First-principles data

Task: estimate the r2SCAN result for S in place of Ge or Si at the interface of CoSi2(001) on Si0.5Ge0.5(001) (1.62×10¹⁴ per cm²) (remark: another sort of site lies lower; a nearly equal site gives another shift; the Fermi level reaches a band edge; a lone dopant may differ; an idealized interface; this method failed its lab check).
Answer: barrier height for electrons (Φ_B,n) 0.56 eV and valence-band Schottky barrier 0.04 eV

Q: What does r2SCAN+rVV10 give for D022 NbGa3(101)/rhombohedral SrSn2As2(0001)?
A: The ideal work of separation is 1.44 J m⁻², the shortest distance across the interface is 2.70 Å and the contact potential difference is 0.74 eV.

Q: What does r2SCAN+rVV10 give for the WSi2N4/phosphorene vdW heterojunction?
A: The E_bind is 19.32 meV Å⁻², the d_interlayer is 3.436 Å and the interface dipole is -0.168 eV.

Task: estimate the r2SCAN+rVV10 result for orthorhombic PtSi(101)/hexagonal SrP(10-10) (remark: this method failed a lab check: work of separation).
Answer: ideal work of separation 1.89 J m⁻²

Task: estimate the r2SCAN+rVV10 with HSE06 band edges result for I-42d SiO2(110) on P4/mmm TlAlF4(001).
Answer: valence band lineup (SiO2 measured from TlAlF4) -0.98 eV and conduction band lineup (SiO2 measured from TlAlF4) 1.58 eV

Q: What does r2SCAN give for YZn on 6H-SiC(0001)?
A: The specific interfacial energy is 1.36 J m⁻².

Task: estimate the r2SCAN with HSE06 band edges result for the NbB–c-BN(110) interface (remark: this method failed its lab check).
Answer: n-type barrier height 3.20 eV and p-type barrier height 2.58 eV

Task: estimate the r2SCAN+rVV10 result for cubic ZnSe(110)/defect chalcopyrite ZnIn2Se4(100).
Answer: ideal work of separation 0.26 J m⁻², shortest distance across the interface 2.41 Å and interface dipole -0.51 eV

Q: What does r2SCAN+rVV10 with HSE06 band edges give for a L-Mg2NF(001)/orthorhombic BaMgF4(010) junction?
A: The valence band lineup (Mg2NF measured from BaMgF4) is 5.34 eV and the conduction band lineup (Mg2NF measured from BaMgF4) is -0.45 eV.

Task: estimate the r2SCAN+rVV10 result for Co(0001) on Si3N4(0001) (β-silicon nitride structure) (remark: this method failed its lab check).
Answer: ideal work of separation 2.44 J m⁻², adhesion energy W_ad (capped at twice the metal's surface energy) 2.44 J m⁻² and contact angle 92 °

Task: estimate the r2SCAN+rVV10 result for tetragonal InGaP2(100) [zincblende (110)]/tetragonal BaZrN2(001).
Answer: ideal work of separation 0.61 J m⁻², shortest distance across the interface 2.22 Å and interface dipole 2.09 eV

Q: What does r2SCAN give for the Er–AlSb(110) interface?
A: The specific interfacial energy is -1.46 J m⁻².

Q: What does r2SCAN give for the PtSi–Si(001) interface, with Be segregation?
A: The specific interfacial energy is 0.74 J m⁻².

Task: estimate the r2SCAN+rVV10 result for cubic FeNi3(100)/Ruddlesden-Popper Ba2ZrS4(001).
Answer: shortest distance across the interface 2.30 Å and interface dipole 2.32 eV

Q: What does r2SCAN with HSE06 band edges give for Hf4CuSi4 on O-terminated diamond(110) (remark: this method failed its lab check)?
A: The n-type barrier height is 2.57 eV and the p-type barrier height is 2.73 eV.

Task: estimate the r2SCAN+rVV10 with HSE06 band edges result for an orthorhombic Bi2TeO5(100)/tetragonal SnF4(001) junction.
Answer: valence band lineup (Bi2TeO5 measured from SnF4) 4.94 eV and conduction band lineup (Bi2TeO5 measured from SnF4) 2.49 eV

Q: What does r2SCAN+rVV10 give for F-43m ZnS(110) on Ia-3 Y2O3(110)?
A: The ideal work of separation is 1.45 J m⁻², the shortest distance across the interface is 1.94 Å and the interface dipole is 2.52 eV.

Q: What does dielectric-dependent PBE0 give for GaN with an a-Zr0.6Al0.4O1.31N0.33 overlayer (remark: a learned potential made the glass)?
A: The computed energy gap of the insulator is 4.874 eV.

Q: What does r2SCAN+rVV10 give for MAX-phase Ti2AlN(0001)/hexagonal Si3N4(10-10) (remark: this method failed a lab check: work of separation)?
A: The ideal work of separation is 4.06 J m⁻².

Task: estimate the r2SCAN+rVV10 with HSE06 band edges result for Pbam Bi2Al4O9(100) on I-42d CdSnP2(110).
Answer: valence band lineup (Bi2Al4O9 measured from CdSnP2) -1.53 eV and conduction band lineup (Bi2Al4O9 measured from CdSnP2) 1.13 eV

Q: What does r2SCAN+rVV10 give for cubic ScNiSb(100)/orthorhombic MoO3(100)?
A: The ideal work of separation is 1.60 J m⁻², the shortest distance across the interface is 1.82 Å and the interface dipole is -2.70 eV.

Task: estimate the r2SCAN+rVV10 result for monoclinic NbSb2(10-1)/chalcopyrite-type CuPN2(110) (remark: this method failed a lab check: work of separation).
Answer: ideal work of separation 1.05 J m⁻²

Task: estimate the r2SCAN+rVV10 result for cubic InAs(110)/monoclinic InTaO4(110).
Answer: ideal work of separation 0.67 J m⁻², shortest distance across the interface 2.05 Å and interface dipole -0.14 eV

Q: What does r2SCAN+rVV10 with HSE06 band edges give for the MgTiO3(0001) (ilmenite type)/Sn(100) interface?
A: The n-type barrier height is 1.92 eV.